Calculated properties

PET-OMat-S+D3(BJ) (machine-learned potential) gives InScYN3 [Imm2] a lowest optical phonon at the zone centre (negative if imaginary) of 123.6 cm⁻¹.
r²SCAN predicts that rutile titanium dioxide ((001)-plane biaxial strain: +1.5%, cell clamped out of plane) has a lowest optical phonon at the zone centre (negative if imaginary) of -95.69 cm⁻¹.
GGA-PBEsol predicts that ordered AlAs0.8Sb0.2 [I-4m2] ((001) biaxial strain, ε = -0.5%) has a lowest optical phonon at the zone centre (negative if imaginary) of 56.67 cm⁻¹.
MACE-MPA-0 (machine-learned potential) predicts that ordered GeS0.5Se0.5 [R-3m] has a lowest optical phonon at the zone centre (negative if imaginary) of -58.83 cm⁻¹.
r²SCAN gives marcasite-type iron diphosphide ((001) biaxial strain, ε = +4.5%) a lowest optical phonon at the zone centre (negative if imaginary) of 206.0 cm⁻¹.
PET-OMat-S (machine-learned potential) gives VGaLi2O4 [C2/m] a lowest optical phonon at the zone centre (negative if imaginary) of 164.9 cm⁻¹.
Tersoff (force field) predicts that ordered Si0.5Ge0.5 [P21/m] ((001) biaxial strain, ε = +1%) has a lowest optical phonon at the zone centre (negative if imaginary) of 124.9 cm⁻¹.
r²SCAN gives RuLaSi [P4/nmm] ((001) biaxial strain, ε = -4.5%) a lowest optical phonon at the zone centre (negative if imaginary) of 96.48 cm⁻¹.
GGA-PBE gives MgZnO2 [P3m1] (+1.2% uniaxial strain along [0001]) a lowest optical phonon at the zone centre (negative if imaginary) of 128.0 cm⁻¹ and a mean electronic relative permittivity of 3.769.
GGA-PBEsol gives Ga2Ca [P63/mmc] a lowest optical phonon at the zone centre (negative if imaginary) of 110.0 cm⁻¹.
vdW-DF-cx gives 2H-tungsten diselenide (uniaxial strain ∥ [1-100]: +1.6%) a lowest optical phonon at the zone centre (negative if imaginary) of 23.42 cm⁻¹.
GGA-PBEsol predicts that Nb2CuAl [Pmmm] (-1% biaxial strain in the (001) plane) has a lowest optical phonon at the zone centre (negative if imaginary) of 116.7 cm⁻¹.
LDA predicts that InBNSb [P3m1] has a lowest optical phonon at the zone centre (negative if imaginary) of 67.93 cm⁻¹.
r2SCAN+D3(BJ) gives Ti2AlCuO6 [R3] a lowest optical phonon at the zone centre (negative if imaginary) of 89.79 cm⁻¹.
MACE-MPA-0 (machine-learned potential) predicts that stannite-type CZTSe (pressurized to 2 GPa) has a lowest optical phonon at the zone centre (negative if imaginary) of 53.37 cm⁻¹.
PET-OMAD-S (machine-learned potential) gives Nb2TaC3 [Immm] a lowest optical phonon at the zone centre (negative if imaginary) of 101.4 cm⁻¹.
GGA-PBEsol predicts that Ga2BiN3 [Imm2] has a lowest optical phonon at the zone centre (negative if imaginary) of 81.63 cm⁻¹.
PET-MAD-S 1.6 (machine-learned potential) predicts that a sheet of TaAsCl (+0.8% uniaxial strain along a shortest lattice vector) has a lowest optical phonon at the zone centre (negative if imaginary) of 133.5 cm⁻¹.
PET-OMat-S (machine-learned potential) predicts that CoRu3Si8 [Pm-3m] has a lowest optical phonon at the zone centre (negative if imaginary) of -75.96 cm⁻¹.
SevenNet-0 (machine-learned potential) gives GaAlBAs3 [P3m1] (+0.8% biaxial strain in the (0001) plane) a lowest optical phonon at the zone centre (negative if imaginary) of 60.62 cm⁻¹.
SevenNet-l3i5 (machine-learned potential) predicts that Zr2Mg4SiGeN8 [P1] has a lowest optical phonon at the zone centre (negative if imaginary) of 121.9 cm⁻¹.
PET-OMat-S (machine-learned potential) predicts that FeIn2F4 [I4/mmm] (remark: doubtful: it relaxed to a cell whose proportions differ from the given one's by over 8%) has a lowest optical phonon at the zone centre (negative if imaginary) of -46.96 cm⁻¹.
PET-OMat-S (machine-learned potential) gives TmFe2In [Fm-3m] a lowest optical phonon at the zone centre (negative if imaginary) of 71.52 cm⁻¹.
MACE-MPA-0 (machine-learned potential) gives ordered Zr0.2Ti0.8N [I4/m] a lowest optical phonon at the zone centre (negative if imaginary) of 161.1 cm⁻¹.